{"compound": "SrInSnH", "space_group": "P3m1", "method": "r²SCAN0", "theoretical band gap [eV]": 1.58}
{"compound": "AuAg4In", "space_group": "Cmmm", "method": "DFT-PBEsol", "lowest optical phonon at the zone centre (negative if imaginary) [cm⁻¹]": 70.26}
{"compound": "TiMo4S8Se2", "system": "iron incorporated on the molybdenum sublattice (FeMo) (site 2 of 4) in a sheet, site fraction 1/8", "method": "DFT-PBEsol", "remark": "doubtful", "work function [eV]": 5.18}
{"compound": "MnAg3Pt5", "space_group": "Imm2", "method": "DFT-r2SCAN", "remark": "doubtful: it includes the strain energy of another functional's geometry", "energy of mixing from MnPt8 and MnAg8 in the I4/mmm structure [meV/atom]": 16.34}
{"compound": "InAl2P2Sb", "space_group": "I-4m2", "system": "(100) surface, 4.1 Å film", "method": "sX-LDA", "theoretical smallest direct gap [eV]": 1.716}
{"compound": "orthorhombic Hf5ZrC3N3", "space_group": "Amm2", "method": "rMS-RPBEl", "remark": "doubtful: it includes the strain energy of another functional's geometry", "formation energy [eV per atom]": -1.37}
{"compound": "trigonal Sc6Pb2S", "space_group": "P-3m1", "method": "AM05", "remark": "doubtful: it includes the strain energy of another functional's geometry", "formation energy [eV per atom]": -0.65}
{"compound": "V4MnIr5", "space_group": "P4/mmm", "system": "Ta substituting for V (site 2 of 2), 12.5% Ta", "method": "DFT-r2SCAN", "density of states within about 0.4 eV of the Fermi level [states/eV per atom]": 0.808, "spin polarisation near the Fermi level [%]": 11.09}